DFT results

Calculations on randomly placed Re atoms on Cu sites in CuAl2 [I4/mcm] (2.9 per 100 lattice sites, or 9% of the Cu sites) with PBEsol yield a typical nearest-neighbor distance d(Re–Re) of 4.78 angstrom, a typical nearest-neighbor distance from Re to Cu of 2.51 angstrom, a typical nearest-neighbor distance from Re to Al of 2.56 angstrom, a typical nearest-neighbor distance d(Cu–Cu) of 2.40 angstrom, a typical nearest-neighbor distance from Cu to Al of 2.54 angstrom and a typical nearest-neighbor distance d(Al–Al) of 2.71 angstrom.